Calculated properties

compound; symmetry; functional; r2SCAN high-frequency relative permittivity
magnesium aluminum hydride (MgAl2H8); P2; r2SCAN; 3.96
ZnP2O6; C2; r2SCAN; 2.12
RaNaSF; P4/nmm; r2SCAN; 3.45
NaOCN; R3m; r2SCAN; 2.14
Sr2LuSbO6; P21/c; r2SCAN; 3.77
GaSeBr; Pnnm; r2SCAN; 4.94
sodium cadmium phosphide (NaCd4P3); R-3m; r2SCAN; 11.61
rubidium yttrium sulfide (RbYS2); R3m; r2SCAN; 4.38
Ba3Lu2O6; R-3c; r2SCAN; 4.01
Ba2CaUO6; Fm-3m; r2SCAN; 3.96
B2O3; R3; r2SCAN; 1.66
sodium lithium molybdenum oxide (NaLi3MoO5); P-1; r2SCAN; 3.65